{"formula": "amorphous InGaZnO4", "case": "O atom (of a hydroxyl; neighbours Ga at 1.93 Å (which has 3 O), In at 2.62 Å (6 O); H at 0.992 Å; 0.99 Å from the defect) at interstitial H (charge -1; as a hydroxyl; nearest metals Ga at 2.2 Å, Zn at 2.3 Å, Ga at 2.7 Å, Ga at 2.7 Å and In at 3.0 Å)", "xc": "HSE06 on r2SCAN geometries", "remark": "such values missed their lab check; a learned potential made the glass; metals trap two of the electrons, and in HSE06 such forms are almost never as stable as charge +1", "quadrupole coupling C_Q of ¹⁷O [MHz]": 5.74, "field-gradient asymmetry η": 0.54}